Simulation summary

Task: estimate the r²SCAN+rVV10//rev-vdW-DF2 result for the reaction CH2CHCHCO* + O* → CHCHCHCO* + OH* on Rh(211) (remark: not checked against measurements; the slab's lower magnetic state isn't used).
Answer: reaction energy with each species adsorbed separately -0.33 eV

Q: What does RPBE//rev-vdW-DF2 give for bond scission in adsorbed H<sub>2</sub>O<sub>2</sub> to give 2 OH* on Ni(111) (remark: not checked against measurements)?
A: The reaction energy with each species adsorbed separately is -3.12 eV.

Q: What does r²SCAN+rVV10 give for the reaction Si-CH3 + HF → Si-F + CH4 of one molecule with one Si-CH3 bond in OSG network (SiCOH) of composition Si<sub>30</sub>C<sub>10</sub>O<sub>55</sub>H<sub>30</sub> with a third as many CH3 groups as silicon atoms (lowest located in a site search for this bond type) (remark: this method missed its lab check on reaction energies; the glass is a bond-switching model)?
A: The final-state energy relative to the free reactant molecule and pristine glass (by-product in the gas phase, negative if exoergic) is -1.66 eV.

Q: What does PBE0-D3(BJ) on r²SCAN+rVV10 geometries give for the reaction Si-H + CH3OH → Si-OCH3 + H2 of one molecule with one Si-H bond in hydrogenated silicon nitride glass (SiN:H, H atomic fraction 20%) represented by Si<sub>44</sub>N<sub>62</sub>H<sub>26</sub> (one typical site, r(Si–H) = 1.48 Å, CN of attacked Si = 1 H + 3 N, CN of leaving H = 1 Si) (remark: the same calculation in r2SCAN+rVV10 missed its lab check on reaction energies; the glass is a bond-switching model)?
A: The final-state energy relative to the free reactant molecule and pristine glass (by-product in the gas phase, negative if exoergic) is -0.56 eV.

Q: What does optB88-vdW//rev-vdW-DF2 give for the Co(CH<sub>2</sub>CHCH<sub>2</sub>)* ⟶ Co* + CH<sub>2</sub>CHCH<sub>2</sub>* dissociation on the mixed Al/Co-terminated (110) facet of CoAl (remark: this method puts whole depositions too far uphill; the program warned about an electronic state)?
A: The reaction energy with each species adsorbed separately is 0.06 eV.

Q: What does optB88-vdW//rev-vdW-DF2 give for the reaction CNH* → CN* + H* on N/Ti-terminated TiN(100) (remark: not checked against measurements)?
A: The reaction energy with each species adsorbed separately is -0.43 eV.

Task: estimate the HSE06-D3(BJ)//r²SCAN+rVV10 result for the reaction PH2* → PH* + H* (decomposition of an adsorbed fragment; the group's H moves to a surface Si atom that is three or more bonds from its site, and its P atom bonds to a surface Si atom that is bonded to its site) at neighbouring atoms of two dimers in one row (Si-PH2 and Si-H) on otherwise bare Si(001)-(2×1) (in-plane supercell area 2.36 nm²) (remark: not checked against measurements; a state with two lone dangling bonds may have a lower, spin-polarized form; the reference surface isn't in its lowest form).
Answer: reaction energy -1.08 eV

Task: estimate the optB88-vdW//rev-vdW-DF2 result for H loss from adsorbed CHCHCHCC to give CCHCHCC* and H* on β-Mo<sub>2</sub>N(001) with Mo/N termination (remark: not checked against measurements).
Answer: reaction energy with each species adsorbed separately 0.34 eV

Q: What does r²SCAN+rVV10//rev-vdW-DF2 give for the reaction Ni(acac)* → Ni* + acac* on Al/Ni-terminated NiAl(110) precovered with 6.4 O per nm² (0.94 nm² cell, acac: acetylacetonate) (remark: this method puts whole depositions too far uphill; the surface itself rearranges; the search may have missed a lower arrangement of the layer)?
A: The reaction energy with each species adsorbed separately is 0.51 eV.

Q: What does r²SCAN+rVV10 give for the reaction Ru(PhEt)(Et-chd) → Ru(PhEt)* + Et-chd* (Ru(PhEt)(Et-chd) = (1-ethyl-1,4-cyclohexadiene)(ethylbenzene)ruthenium) at a full inhibitor layer of pyridine (bound by pyridine → pyridine*; 2.5 per nm²), less one molecule per cell, on pristine Ru(0001) (in-plane cell area 1.57 nm²) (remark: not checked against measurements)?
A: The reaction energy from the separated reactants to the adsorbed products is -2.56 eV.

Task: estimate the optB88-vdW//rev-vdW-DF2 result for the dissociation of adsorbed SiN into adsorbed N and Si on the Co/Si-terminated CoSi(100) surface (remark: not checked against measurements).
Answer: reaction energy with each species adsorbed separately 0.54 eV

Q: What does r²SCAN+rVV10 give for the reaction GeCl4 → GeCl3* + Cl* on amorphous Al2O3 with 7.2 OH per nm² (1.11 nm² cell) (remark: not checked against measurements; a product has no bond to the surface, and might desorb; one patch of a glass that a learned potential made; the slab has a lower form)?
A: The reaction energy from the separated reactants to the adsorbed products is -1.12 eV.

Task: estimate the RPBE//rev-vdW-DF2 result for CHCHCCHCHC* → CHCCHCHC* + CH* on Co(0001) (remark: not checked against measurements).
Answer: reaction energy with each species adsorbed separately -0.31 eV

Q: What does RPBE//rev-vdW-DF2 give for the reaction cyclo[C(CHCH)CCCHCH]* → cyclo[C(CH)CCCHCH]* + CH* on Si-terminated NiSi2(111) (remark: not checked against measurements)?
A: The reaction energy with each species adsorbed separately is 1.53 eV.

Q: What does RPBE//r²SCAN+rVV10 give for the etch step *TiF3 + *F → TiF4(g) (the Ti is an adatom, and takes F from the terrace) on Ti(0001) with 0.8 F per nm² on its terrace (1.19 nm² cell) (remark: not checked against measurements; its electronic state is in doubt; r2SCAN+rVV10's magnetism here may be an artefact)?
A: The reaction energy including product desorption is 2.31 eV, the ΔE to the adsorbed final state, prior to desorption is 0.39 eV, the desorption energy (E<sub>des</sub>) of the gas-phase product is 1.93 eV, the E<sub>rxn</sub> to the adsorbed product (lowest-energy configuration found) is -0.01 eV and the ΔE<sub>des</sub> of the volatile product from its most stable adsorbed configuration located is 2.32 eV.

Q: What does RPBE//rev-vdW-DF2 give for the surface reaction HCl_ads + O_ads → OH_ads + Cl_ads on Mo(110) (remark: not checked against measurements)?
A: The reaction energy with each species adsorbed separately is -1.16 eV.